At the HSE06 level, the (100) surface of MgHf2Ni2 (space group P4/mbm) (3.6 Å film) (remark: doubtful: it includes the strain energy of another functional's geometry) shows a surface energy γ of 1.9 J/m2.
At the r²SCAN level, AsBiS3 (space group Pnma) shows an electron effective mass of 0.25 mₑ.
At the PBEsol level, Li3Hg2In3S8 (space group P-4) shows an electron effective mass of 0.20 mₑ.
According to MACE-MPA-0 (machine-learned potential), Hf2NNiZn (space group P4/nmm) has a volume of 14 A^3/atom.